{"compound": "a Si dangling bond (backed by two C and one N) near the interface of nitrided SiO2 on 4H-SiC(11-20)", "system": "0.6 Å into the 4H-SiC from interface 1, total charge 0, reaction: Si• + H2 → Si-H + H", "method": "r2SCAN", "remark": "one path at one site in one model; a doubtful saddle; no saddle lies above both ends; the same calculation in HSE06 missed its lab check", "ETS − EIS [eV]": 0.55, "reverse reaction barrier [eV]": 0.00}
{"compound": "the head-to-tail 90° domain wall on (101) in polar orthorhombic (Pca21) ZrO2", "system": "a twin that exchanges a and c, by the operation (c,-b,a)", "method": "PBEsol", "remark": "not checked against measurements", "domain-wall energy [mJ/m²]": 538.6, "energy barrier for collective wall migration by one step (O remains in its cation tetrahedron) [mJ/m²]": 42.1, "polarization discontinuity across the wall, O retained in its cation tetrahedron [μC cm⁻²]": 75.6}
{"compound": "a-SiO2 (4.1 OH/nm²)", "system": "methanethiol adsorbed, 1.45 nm² cell", "method": "r²SCAN+rVV10", "remark": "one patch of a glass that a learned potential made; the slab has a lower form", "μ_cell(after adsorption) − μ_cell(before adsorption), positive for the positive end outward [e Å]": -0.08, "zero-point vibrational energy correction to E_ads [eV]": 0.04, "harmonic entropy change of adsorption, ΔS_ads(250 °C, 1 bar) [J/(mol K)]": -139}
{"compound": "Hf substituting for Al at the 180° domain wall on (21-30) in wurtzite AlN", "system": "an IDB* with a kink every 2½ cells, whose step moves those kinks, charge +1, one defect per 82 Å² of wall", "method": "LDA on r²SCAN+rVV10 geometries", "remark": "not checked against measurements; uncorrected for its images' field, which can attract the wall", "E_bind (defect–wall, positive when attractive) [eV]": 0.047, "energy difference between the two domains (absolute value) [eV]": 0.000}
{"compound": "Sn(NMe2)4 adsorbed on bare monoclinic HfO2(-111)", "system": "coverage 0.76 per nm², intact", "method": "HSE06-D3//r²SCAN+rVV10", "remark": "not checked against measurements", "adsorption energy (negative if bound) [eV]": -3.51}
{"compound": "ZrF4 in the amorphous phase", "system": "reaction Zr* + F* + SiCl4(g) → ZrCl* + SiFCl3(g) at a top Zr atom (originally bonded to 6 F), 1.39 nm² cell", "method": "RPBE//r²SCAN+rVV10", "remark": "not checked against measurements; one site of one small amorphous model", "energy of reaction for ligand uptake [eV]": -0.12}
{"compound": "reaction Mo(EtCp)2* + O* → Mo(cyclo[C(CH2CH2)CHCHCHCH])(EtCp)* + OH* on Mo(110)", "method": "RPBE//rev-vdW-DF2", "remark": "this method puts whole depositions too far uphill", "reaction energy for separately adsorbed reactants and products [eV]": 1.21}
{"compound": "TiF4 on Ir(111) with one fcc-hollow O per four surface Ir atoms in a (2×2) arrangement", "system": "coverage 0.98 per nm², intact", "method": "r²SCAN+rVV10", "remark": "partly dissociated, with a bond stretched by over 18%; a bond of the surface opens", "substrate deformation energy E_def,sub [eV]": 1.95, "distortion energy of the adsorbate, E_dist,ads [eV]": 3.18, "ΔE_int of the deformed adsorbate and slab [eV]": -5.98, "Ec^nl contribution to E_ads [eV]": -0.41, "ΔZPE of adsorption [eV]": 0.03, "highest harmonic wavenumber of the adsorbate [cm⁻¹]": 775}
{"compound": "reaction Co(tmeda)* → Co* + tmeda* on Si-terminated CoSi2(111)", "system": "tmeda: tetramethylethylenediamine", "method": "RPBE//rev-vdW-DF2", "remark": "this method puts whole depositions too far uphill", "reaction energy for separately adsorbed reactants and products [eV]": 0.24}
{"compound": "one added water molecule (whole or as two hydroxyls) in amorphous Ga-Zn oxide (Ga:Zn = 1:2)", "system": "at a site beside a void where it rests at charge 0 as two hydroxyls, with O bonded to Ga at 1.87 Å, Zn at 1.98 Å, and O bonded to Zn at 1.95 Å, Zn at 2.03 Å, Zn at 2.05 Å", "method": "HISS", "remark": "a learned potential made the glass; not checked against measurements, and a related check on crystals missed; one site in one model; includes a lasting rearrangement of the glass", "energy of the dissociated state (two OH groups) relative to the molecular state [eV]": -0.80}
{"compound": "Pb", "space_group": "Fm-3m", "system": "close-packed A-step edge (square microfacet) on the (111) face, unreconstructed, one layer high, from the vicinal (223) surface with terraces 14.1 Å wide", "method": "r²SCAN+rVV10 on rescaled PBEsol geometries", "remark": "this method missed its lab check; not converged with the slab's thickness or the k-mesh", "step formation energy E_step per unit cell along the step [meV]": 130, "ledge energy per unit length [meV/Å]": 37.0}
{"compound": "wurtzite-type CoO(0001) surface with a bridging OH coverage of 5.7 nm⁻² (model of the native oxide of Co)", "system": "reaction Ru(EtCp)2 → C14H17Ru* + H* (by C-H scission; Ru(EtCp)2 = bis(ethylcyclopentadienyl)ruthenium) at a full inhibitor layer of acetic acid (bound by AcOH + OH* → C2H3O2* + H2O; 5.7 per nm²), 1.40 nm² cell", "method": "r²SCAN+rVV10", "remark": "not checked against measurements", "energy change of reaction from isolated reactants to adsorbed products [eV]": 1.76}
{"compound": "MgCl2(10-14)", "system": "reaction Mg* + 2 Cl* + TMEDA(g) → Mg vacancy + MgCl2(TMEDA)(g) (TMEDA = tetramethylethylenediamine) at a top Mg atom (originally bonded to 5 Cl), 1.56 nm² cell", "method": "RPBE//r²SCAN+rVV10", "remark": "not checked against measurements", "net reaction energy per atom removed [eV]": 0.32}
{"compound": "Ta in place of one Al atom 4.4 Å below the Al/Ir-terminated IrAl(110) surface", "method": "RPBE on rescaled rev-vdW-DF2 geometries", "remark": "the same calculation in rev-vdW-DF2 missed its lab check on pure metals", "substitutional formation energy E_form (Ta supplied by solid tantalum, Al removed to solid aluminum) [eV]": 1.23}
{"compound": "ZnGaInO4", "space_group": "P2/m", "system": "nitrogen in an interstitial position, with its cations ordered, net spin 1 μB at charge +2 and 2 μB at charge +1, in a metastable form at charge +2", "method": "HISS", "remark": "one charge is never the lowest (negative U); other motions may carry the capture; the carrier changes its orbital on the way; such barriers missed their lab check, and real ones can be far lower", "Marcus barrier for conduction-band electron capture by the +2 charge state [eV]": 0.16}
{"compound": "bare RuAl(110)", "system": "surface Ru atom (bonded to 6 Al and 4 Ru, and to O of the adsorbate; level with the adsorbate-free surface's top heavy atom) beside reacted SiMe3(OMe) (split into C3H9OSi (on Al and Ru) and CH3 (on Al and Ru)), coverage 1.00 per nm²", "method": "r²SCAN+rVV10", "remark": "other products may be lower", "smallest bonded Ru–Al distance [angstrom]": 2.53, "Ru-Al bond length (max) [angstrom]": 2.65, "shortest Ru–Ru bond [angstrom]": 2.92, "longest Ru-Ru bond distance [angstrom]": 2.96, "bond length between surface Ru and adsorbate O [angstrom]": 2.33}
{"compound": "TiO2 anatase", "system": "(101) film at +0.5% biaxial strain, space group C2/m", "method": "r²SCAN+rVV10", "remark": "not checked against measurements", "proportion of the valence band edge derived from oxygen states": 0.97, "relative contribution of Ti orbitals to the CB edge": 0.98}
{"compound": "wet-etch step in which aqueous F⁻ breaks the Si-O bond of the SiO2 cluster model Si(OSiH3)(OH)2-OH", "system": "3 further explicit waters, etchant at 1 mol/L, associative path", "method": "B3LYP-D4/C-PCM", "remark": "this method missed its lab check", "ΔG at 25 °C from the lower to the upper of the two points defining the ωB97M-V barrier [kJ/mol]": 88.0}
{"compound": "CCHC(a) → CHC(a) + C(a) on the ruthenium (10-15) surface", "method": "rev-vdW-DF2", "carbon–carbon distance in the transition structure (bond being broken) [angstrom]": 1.87, "ν‡ (magnitude of the imaginary frequency, fixed slab) [cm⁻¹]": 330, "net charge on the adsorbate at the saddle point (Bader partitioning) [e]": -1.21, "E_ZPE(TS) − E_ZPE(IS) [eV]": -0.09}
{"compound": "interstitial Cl in the subsurface of Si-terminated tetragonal WSi2(112)", "system": "1.2 Cl atoms/nm², most stable site 2.15 to 4.3 Å deep", "method": "rev-vdW-DF2", "remark": "metastable, as a structure with a displaced host atom lies lower", "height of the chlorine atom over the uppermost atoms of the pristine surface [angstrom]": -4.36, "d_min(Cl–Si) [angstrom]": 2.21, "d_min(Cl–W) [angstrom]": 2.23, "Bader effective charge of Cl [e]": -1.13}
{"compound": "aqueous cleavage of the Si-H bond of Si(AsH2)(SiH3)(OH)-H (a cluster model of silicon with arsenic) by water", "system": "3 further explicit waters, in pure water, associative path", "method": "r²SCAN-D4/SMD//B3LYP-D4", "remark": "this method missed its lab check", "ΔG of the reactant complex vs. separated reactants (25 °C) [kJ/mol]": 10.6, "relative Gibbs free energy of TS1 (Si-O bond forming and 2 H transfers, 25 °C, separated reactants set to zero) [kJ/mol]": 81.9, "free energy ΔG of the reaction intermediate referenced to infinitely separated reactants (adduct, 25 °C) [kJ/mol]": 81.7, "relative Gibbs energy of TS2 (Si-H cleavage and H transfer, 25 °C, separated reactants = 0) [kJ/mol]": 77.6, "G_rel of the product complex (25 °C, reference: infinitely separated reactants) [kJ/mol]": -72.3}
{"compound": "CN adsorbed on N/Ti-terminated TiN(100)", "system": "1.07 nm² cell", "method": "rev-vdW-DF2", "work function at a coverage of 6.5 per nm² [eV]": 7.04, "mean net charge per adsorbate from Bader analysis, coverage 6.5 per nm² [e]": -0.62, "work function at a coverage of 8.4 per nm² [eV]": 7.90, "mean net charge per adsorbate from Bader analysis, coverage 8.4 per nm² [e]": -0.57, "work function at a coverage of 10.2 per nm² [eV]": 8.69, "mean net charge per adsorbate from Bader analysis, coverage 10.2 per nm² [e]": -0.51}
{"compound": "Pca2_1 Hf0.5Zr0.5O2:(Al,Ti) with 12.5% Al and 6.25% Ti on the cation sublattice and 3.12% charge-compensating V_O on the O sublattice", "system": "stress-free, one quasi-random Hf13Zr13Al4Ti2O62 cell, single domain, axis 1 the long one and 3 along the polarization as counted from fluorite", "method": "PBEsol", "remark": "not checked against measurements; a more distorted form of the stress-free polar phase is lower", "stiffness tensor element c11 [GPa]": 241, "stiffness tensor element c22 [GPa]": 309, "stiffness tensor element c33 [GPa]": 302, "stiffness tensor element c23 [GPa]": 106, "stiffness tensor element c13 [GPa]": 50, "stiffness tensor element c12 [GPa]": 105}
{"compound": "reactant complex of the gas-phase reaction MoH2Cp2 + Si(OH)(NH2)3 → MoH2(OSi(NH2)3)Cp + CpH", "system": "singlet; second reactant: a molecular model of a silanol on nitride; surface modeled: silicon nitride", "method": "PBE0-D3(BJ)//ωB97X-D3(BJ)", "remark": "not checked against measurements", "H − H(separated reactants) at 298 K [kJ/mol]": -38.4}
{"compound": "single V atom on unsupported 1H-phase MoS2 monolayer with one substitutional O at an upper-face S site", "system": "where it lands from above", "method": "r²SCAN+rVV10", "remark": "this method missed its lab check", "height relative to the layer mid-plane (negative below) [angstrom]": 2.16}
{"compound": "bare C54-TiSi2(001)", "method": "RPBE ΔSCF on r²SCAN+rVV10 geometries", "remark": "its lab check passed, but had no case like this; the thin slab distorts; the surface is metastable, as it has a lower form; its calibration, in a metal, may not carry over", "EB(Ti 2p3/2) in the bulk (interior line, EF = 0, calibrated to one experimental peak) [eV]": 453.39}
{"compound": "bare Ge(111), with adatoms and rest atoms (2×2)", "system": "surface Ge atom (bonded to 3 Ge; 0.7 Å below the surface's top heavy atom; one of 3 alike)", "method": "HSE06 ΔSCF on r²SCAN+rVV10 geometries", "remark": "the real surface's full reconstruction is left out; a 3p hole stands in for the 3d one", "Ge 3d5/2 core-electron binding energy (CEBE) relative to vacuum after calibration to a single measured line [eV]": 33.06, "germanium 3d5/2 core-electron binding energy shift (ΔCEBE) from the same level in the substrate [eV]": -0.77}
{"compound": "Ge-doped, O-deficient polar orthorhombic Pca2_1 ZrO2 with Ge on 6.25% of cation sites and uncompensated vacancies on 1.56% of O sites", "system": "stress-free, one quasi-random Zr30Ge2O63 cell", "method": "r²SCAN+rVV10", "remark": "not checked against measurements", "a [angstrom]": 5.286, "b-axis lattice parameter [angstrom]": 5.048, "lattice constant c [angstrom]": 5.087}
{"compound": "interstitial O in amorphous In-Ga-Zn oxide (In:Ga:Zn = 3:1:2)", "system": "at a site where it rests at charge 0 as a peroxide ion, with O bonded to In at 2.15 Å, In at 2.17 Å, and O bonded to Zn at 2.00 Å, In at 2.26 Å, Fermi level at the conduction band minimum, against ½O2", "method": "HSE06", "remark": "a learned potential made the glass; not checked against measurements, and a related check on crystals missed; a single hole may be bound too weakly; one site in one model", "E_form, charge state -1 [eV]": 0.60}
{"compound": "gaseous HfCp2F2⁺", "system": "doublet, cation of: bis(cyclopentadienyl)difluorohafnium", "method": "ωB97X-D3(BJ)", "Hirshfeld charge of the hafnium atom [e]": 0.69, "least positive Hirshfeld charge on one cyclopentadienyl ligand [e]": 0.31, "most positive Hirshfeld charge on one cyclopentadienyl ligand [e]": 0.52, "net charge on each F atom from Hirshfeld population analysis [e]": -0.26, "unpaired spin population on hafnium from Hirshfeld analysis": 0.03, "lowest Hirshfeld spin population on one cyclopentadienyl ligand": 0.27}
{"compound": "O at the Ir(111)/3C-SiC(111) coincidence interface with Si-terminated SiC", "system": "one solute atom per 0.77 nm², matched at 4:3 surface cells, rotated by 30°, SiC strained by 1.9% and 1.9%", "method": "PBEsol", "remark": "the same calculation in r2SCAN missed its lab check; an idealized interface, with no sites tried inside the SiC; the conductor would break within itself first", "Rice-Wang embrittlement energy per solute atom, signed negative for embrittlers and positive for cohesion enhancers, solute ending up on the Ir fracture surface [eV]": -1.52}
{"compound": "NiSi", "space_group": "Pnma", "system": "indium substituting for nickel", "method": "LAK + defect scattering theory", "remark": "not checked against measurements; may not be converged with the cell's size", "isotropic average of the dilute-limit defect resistivity per at.% [μΩ cm per at.%]": 10.3}